{"compound": "monoclinic ZrO₂", "space_group": "P2₁/c", "system": "cadmium atom occupying a zirconium lattice site, N↑ − N↓ equivalent to 1 μB at q = +1 and 0 μB at q = 0", "method": "DFT-HSE06", "remark": "the same atoms are lower as another defect; the host also self-traps holes; such energies were too low in their lab check", "vertical hole photoionization energy of the defect in charge state +1 [eV]": 1.96}
{"compound": "α-quartz SiO2", "space_group": "P3221", "system": "Tc on Si's site, net spin 4 μB at charge -1 and 3 μB at charge -2", "method": "HISS", "remark": "such values missed their lab check", "vertical excitation energy from the defect level to the CBM, initial charge state -2 [eV]": 2.08, "vertical PL energy, valence band hole captured by the defect at q = -2 [eV]": 6.89}
{"compound": "InGaZnO4", "space_group": "P2/m", "system": "Al on Ga's site next to a vacancy of Ga, with its cations ordered, net spin 1 μB at charge -2 and 0 μB at charge -3, in a metastable form at charge -3", "method": "DFT-HSE06", "remark": "such energies were too low in their lab check", "vertical excitation energy from the defect level to the CBM, initial charge state -3 [eV]": 2.17, "vertical PL energy, valence band hole captured by the defect at q = -3 [eV]": 0.84}
{"compound": "ordered Hf₀.₅Zr₀.₅O₂", "space_group": "Pc", "system": "defect pair of the oxygen vacancy and the zirconium vacancy, O position, neighbour shell 1 Hf + 2 Zr averaging 2.11 Å, spin moment 0 μB at q = -2, 1 μB at q = -3", "method": "DFT-HSE06", "remark": "such energies were too low in their lab check", "vertical excitation energy from the defect level to the CBM, initial charge state -3 [eV]": 1.76}
{"compound": "AlN", "system": "carbon atom occupying an aluminum lattice site, spin state with total moment 1 μB for defect charge -2 and 0 μB for defect charge -3, metastable form of the defect at charge -2", "method": "DFT-HSE06", "remark": "one charge is never the lowest (negative U); such energies were too low in their lab check", "vertical excitation energy from the defect level to the CBM, initial charge state -3 [eV]": 1.98, "vertical PL energy, valence band hole captured by the defect at q = -3 [eV]": 3.61}